Q: What does r2SCAN meta-GGA give for GaNi4Si [#26]?
A: The CIELAB lightness L* is 79, the a* is 0.00, the b* value is 9 and the CIE 1976 a,b chroma is 9.

Task: estimate the r2SCAN+rVV10 result for Hg3Fr2Po2 [#12].
Answer: CIELAB lightness L* 63, a* 2, b* value 1 and CIE 1976 a,b chroma 2

Task: estimate the r2SCAN meta-GGA result for ZnScLa [#129].
Answer: CIELAB lightness L* 81, a* -2, b* value 0.00 and CIE 1976 a,b chroma 2

Q: What does r2SCAN+rVV10 give for Bi3Pd4Sr2Sb [#115]?
A: The CIELAB lightness L* is 73, the a* is 14, the b* value is 17 and the CIE 1976 a,b chroma is 22.

Q: What does r2SCAN+rVV10 give for GaMgBa3 [#63]?
A: The CIELAB lightness L* is 81, the a* is -8, the b* value is 3 and the CIE 1976 a,b chroma is 9.

Task: estimate the r2SCAN+rVV10 result for La6P2Se3S [#12].
Answer: CIELAB lightness L* 45, a* -9, b* value -18 and CIE 1976 a,b chroma 20

Q: What does r2SCAN meta-GGA give for Ga3PtZr3 [#12]?
A: The CIELAB lightness L* is 75, the a* is 1, the b* value is 5 and the CIE 1976 a,b chroma is 5.

Q: What does r2SCAN+rVV10 give for Sb4AsTe7 [P-3m1]?
A: The CIELAB lightness L* is 90, the a* is -1, the b* value is -3 and the CIE 1976 a,b chroma is 3.

Q: What does r2SCAN meta-GGA give for AgPdLa2 [#11]?
A: The CIELAB lightness L* is 74, the a* is 1, the b* value is 4 and the CIE 1976 a,b chroma is 4.

Task: estimate the r2SCAN meta-GGA result for Ga16Ni3Sc4 [#123].
Answer: CIELAB lightness L* 82, a* 0.00, b* value -1 and CIE 1976 a,b chroma 1

Q: What does r2SCAN meta-GGA give for CuY2S4 [#11]?
A: The CIELAB lightness L* is 56, the a* is 2, the b* value is -3 and the CIE 1976 a,b chroma is 3.

Task: estimate the r2SCAN meta-GGA result for AgCuBa2 [#38].
Answer: CIELAB lightness L* 77, a* -1, b* value 13 and CIE 1976 a,b chroma 13

Task: estimate the r2SCAN meta-GGA result for CaY2Cu6 [P6/mmm].
Answer: CIELAB lightness L* 83, a* 7, b* value 14 and CIE 1976 a,b chroma 15

Q: What does r2SCAN meta-GGA give for Sc4PS3 [#65]?
A: The CIELAB lightness L* is 52, the a* is 34, the b* value is 8 and the CIE 1976 a,b chroma is 35.

Q: What does r2SCAN meta-GGA give for SrLa2Cu2 [P4/mbm]?
A: The CIELAB lightness L* is 80, the a* is -2, the b* value is 6 and the CIE 1976 a,b chroma is 6.

Task: estimate the r2SCAN meta-GGA result for AlCuPt2Y [#119].
Answer: CIELAB lightness L* 78, a* 5, b* value 5 and CIE 1976 a,b chroma 7

Task: estimate the r2SCAN meta-GGA result for In2PdIrBa [#129].
Answer: CIELAB lightness L* 81, a* -1, b* value 6 and CIE 1976 a,b chroma 6

Q: What does r2SCAN meta-GGA give for Ga3RuCa2 [#194]?
A: The CIELAB lightness L* is 78, the a* is -1, the b* value is -2 and the CIE 1976 a,b chroma is 2.

Task: estimate the r2SCAN meta-GGA result for Sr2P3 [#52].
Answer: CIELAB lightness L* 60, a* 3, b* value 0.00 and CIE 1976 a,b chroma 3

Q: What does r2SCAN meta-GGA give for Ga2CuCr [#123]?
A: The CIELAB lightness L* is 81, the a* is -2, the b* value is 0.00 and the CIE 1976 a,b chroma is 2.

Task: estimate the r2SCAN meta-GGA result for AlSr2Ge3 [#69].
Answer: CIELAB lightness L* 71, a* 0.00, b* value -4 and CIE 1976 a,b chroma 4

Task: estimate the r2SCAN meta-GGA result for Al7Ag2Y3 [#166].
Answer: CIELAB lightness L* 81, a* 0.00, b* value 0.00 and CIE 1976 a,b chroma 0.00

Task: estimate the r2SCAN meta-GGA result for Ga5Rh6Si [#71].
Answer: CIELAB lightness L* 74, a* 0.00, b* value 0.00 and CIE 1976 a,b chroma 0.00

Task: estimate the r2SCAN meta-GGA result for Rh5MoMg2B2 [#127].
Answer: CIELAB lightness L* 77, a* -1, b* value -4 and CIE 1976 a,b chroma 4

Task: estimate the r2SCAN meta-GGA result for AgRuY4 [#216].
Answer: CIELAB lightness L* 81, a* -3, b* value -2 and CIE 1976 a,b chroma 3

Q: What does r2SCAN meta-GGA give for Mo5Ge3 [#140]?
A: The CIELAB lightness L* is 80, the a* is -1, the b* value is -1 and the CIE 1976 a,b chroma is 1.

Q: What does r2SCAN meta-GGA give for Pt4Rh4V [#139]?
A: The CIELAB lightness L* is 90, the a* is 0.00, the b* value is 2 and the CIE 1976 a,b chroma is 2.

Q: What does r2SCAN meta-GGA give for RhV2Ti2 [#139]?
A: The CIELAB lightness L* is 80, the a* is 2, the b* value is 5 and the CIE 1976 a,b chroma is 5.

Q: What does r2SCAN meta-GGA give for Sc4C2TeS [#187]?
A: The CIELAB lightness L* is 68, the a* is -7, the b* value is 4 and the CIE 1976 a,b chroma is 8.

Task: estimate the r2SCAN meta-GGA result for InIrCa3 [#69].
Answer: CIELAB lightness L* 80, a* -1, b* value 10 and CIE 1976 a,b chroma 10

Task: estimate the r2SCAN meta-GGA result for Ti9O2N4 [#165].
Answer: CIELAB lightness L* 75, a* 0.00, b* value 2 and CIE 1976 a,b chroma 2

Q: What does r2SCAN meta-GGA give for TiNi6Cu [P4/mmm]?
A: The CIELAB lightness L* is 85, the a* is 1, the b* value is 1 and the CIE 1976 a,b chroma is 1.